First-principles data

Task: estimate the rVV10 result for trigonal GaInNSb (P3m1, #156) (under 1.5 GPa).
Answer: electronic density of states near the Fermi level (within about 0.4 eV) 0.287 states/eV per atom

Task: estimate the DFT (PBEsol) result for monoclinic CoNi₃Si₈ (C2/m, #12) (under uniaxial strain of +1% in the [010] direction).
Answer: electronic density of states near the Fermi level (within about 0.4 eV) 0.194 states/eV per atom, energy relative to the unstrained structure 0.670 meV atom⁻¹ and σ_uniaxial (tensile > 0) 1.941 GPa

Q: What does DFT (PBEsol) give for tetragonal ScMn₄Al₈ (I4/mmm, #139)?
A: The electronic density of states near the Fermi level (within about 0.4 eV) is 0.670 states/eV per atom.

Task: estimate the DFT (PBEsol) result for monoclinic Th₂P₂SeS (P2₁/m, #11).
Answer: electronic density of states near the Fermi level (within about 0.4 eV) 0.297 states/eV per atom